Simulation summary

r2SCAN+rVV10 gives a neutral Rh-on-Sn antisite defect in tetragonal SnRh2Cr [I4/mmm, No. 139] (simulation box of 32 atoms) (remark: doubtful: the average over energy may be far from the value at the Fermi level itself, and can even change the other way) a DOS within ~0.4 eV of E_F of 0.656 states/eV per atom.
HSE predicts that a neutral Ba vacancy in BaPtAl6 [P4/mmm] (32-atom cell) has a DOS within ~0.4 eV of E_F of 0.274 states/eV per atom.
GGA-PBEsol gives Ga substituting for Pt in NbPt2 [Immm] (1 in 18) a DOS within ~0.4 eV of E_F of 0.526 states/eV per atom.
GGA-PBEsol predicts that a substitutional Bi impurity at the Sn site in rhombohedral Sn3Pt2 [R-3c, No. 167] (on 1 of 18 sublattice sites) has a DOS within ~0.4 eV of E_F of 0.408 states/eV per atom.
HSE03 gives a substitutional Au impurity at the Pt site (9-fold site) in monoclinic NiPt2HfSi4 [Pm, No. 6] (on 1 of 8 sublattice sites) a DOS within ~0.4 eV of E_F of 0.285 states/eV per atom.
HSE gives a neutral vacancy on the Si sublattice (next to 8 Mo and 2 Ta) in monoclinic Mo4TaSi3 [C2/c, No. 15] (simulation box of 32 atoms) a DOS within ~0.4 eV of E_F of 0.470 states/eV per atom.
r²SCAN predicts that tetragonal Ca8As5Se [I-4, No. 82] has a DOS within ~0.4 eV of E_F of 0.490 states/eV per atom.
r2SCAN+rVV10 predicts that a substitutional Zn impurity at the Ag site in orthorhombic AgFe2S3 [Cmce, No. 64] (on 1 of 4 sublattice sites) has a DOS within ~0.4 eV of E_F of 0.682 states/eV per atom.
optB88-vdW gives a neutral vacancy on the Ga sublattice (5-fold site) in tetragonal Ga3Zn4Ba2Si [P-4m2, No. 115] (simulation box of 30 atoms) a DOS within ~0.4 eV of E_F of 0.448 states/eV per atom.
HSE gives a neutral vacancy on the Si sublattice (site 1 of 3) in orthorhombic Ru6GeSi5 [Pmmm, No. 47] (simulation box of 24 atoms) a DOS within ~0.4 eV of E_F of 0.192 states/eV per atom.
HSE predicts that Ni substituting for Zn in ZnC [P63/mmc] (6.25% Ni) has a DOS within ~0.4 eV of E_F of 0.140 states/eV per atom.
DFT-LDA gives a neutral La-on-Ca antisite defect in rhombohedral LaCa2N2 [R-3m, No. 166] (simulation box of 35 atoms) a DOS within ~0.4 eV of E_F of 0.275 states/eV per atom.
HSE03 gives trigonal In2CuNiPd [P3m1, No. 156] a DOS within ~0.4 eV of E_F of 0.366 states/eV per atom.
GGA-PBEsol predicts that a substitutional I impurity at the S site (site 2 of 3) in a sheet of VMoS3Se (5.56% I doping) has a DOS within ~0.4 eV of E_F of 0.517 states/eV per atom.
SG4 gives Ni2ZnAl2 [P4/mbm] a DOS within ~0.4 eV of E_F of 0.257 states/eV per atom.
r2SCAN+D3(BJ) predicts that a neutral Te-on-Ti antisite defect in monoclinic ordered Zr0.5Ti0.5Te2 [P2/m, No. 10] (simulation box of 24 atoms) has a DOS within ~0.4 eV of E_F of 0.369 states/eV per atom.
SOGGA gives orthorhombic Ir2LaSiGe [I212121, No. 24] a DOS within ~0.4 eV of E_F of 0.545 states/eV per atom.
r²SCAN gives a substitutional Zn impurity at the Au site (site 4 of 5) in monoclinic Au5Sr4Ge3 [Cm, No. 8] (on 1 of 15 sublattice sites) a DOS within ~0.4 eV of E_F of 0.302 states/eV per atom.
HISS gives Ga substituting for Si in FeCoSi [Pnma] (25% Ga) a DOS within ~0.4 eV of E_F of 0.158 states/eV per atom, a spin polarisation of the electronic states near the Fermi level of 18.67 %, a cell spin magnetic moment of 17.49 μB and a largest local magnetic moment (spin contribution) of 3.157 μB.
HSE gives tetragonal Pd8Ge [I4/mmm, No. 139] a DOS within ~0.4 eV of E_F of 0.791 states/eV per atom.
HSEsol predicts that orthorhombic Sn3Cu2AuPd6 [Pmmm, No. 47] has a DOS within ~0.4 eV of E_F of 0.337 states/eV per atom.
MS1 predicts that a neutral vacancy on the Al sublattice in tetragonal Al2CoTa [P4/mmm, No. 123] (simulation box of 32 atoms) has a DOS within ~0.4 eV of E_F of 0.392 states/eV per atom.
optPBE-vdW predicts that Ga substituting for Zn in Ba2CuZnO4 [P4/mmm] (1 in 4) has a DOS within ~0.4 eV of E_F of 0.200 states/eV per atom.
DFT-LDA gives a neutral vacancy on the In sublattice in cubic InCu4Ag [F-43m, No. 216] (simulation box of 24 atoms) a DOS within ~0.4 eV of E_F of 0.337 states/eV per atom.
r2SCAN+SOC predicts that a substitutional Mo impurity at the Pt site in A15 PtNb3 [Pm-3n, No. 223] (on 1 of 8 sublattice sites) has a DOS within ~0.4 eV of E_F of 0.919 states/eV per atom.
r²SCAN gives a neutral vacancy on the Ni sublattice (site 2 of 2) in tetragonal Ni2PtFe [I4/mmm, No. 139] (simulation box of 48 atoms) a DOS within ~0.4 eV of E_F of 0.597 states/eV per atom, a spin polarisation of the electronic states near the Fermi level of -60.20 %, a cell spin magnetic moment of 61.17 μB and a largest local magnetic moment (spin contribution) of 3.372 μB.
GGA-PBEsol predicts that In substituting for Sn in Mg2ScSn [P4/mmm] (1 in 8) has a DOS within ~0.4 eV of E_F of 0.392 states/eV per atom.
DFT-LDA gives a substitutional Nb impurity at the Zr site in tetragonal Ni4ZrP2 [P42/mnm, No. 136] (on 1 of 4 sublattice sites) (remark: doubtful: the average over energy may be far from the value at the Fermi level itself, and can even change the other way) a DOS within ~0.4 eV of E_F of 0.708 states/eV per atom.
HISS predicts that a neutral As vacancy (site 1 of 3) in In3Al2As5 [C2/m] (30-atom cell) has a DOS within ~0.4 eV of E_F of 0.238 states/eV per atom.
HSE predicts that orthorhombic BiCu2AgSe4 [Fmm2, No. 42] has a DOS within ~0.4 eV of E_F of 0.201 states/eV per atom.
OFR2 gives orthorhombic NbScB3 [Cmcm, No. 63] a DOS within ~0.4 eV of E_F of 0.291 states/eV per atom.
SCAN gives tetragonal ReRa2AgS4O2 [I4/mmm, No. 139] a DOS within ~0.4 eV of E_F of 0.322 states/eV per atom.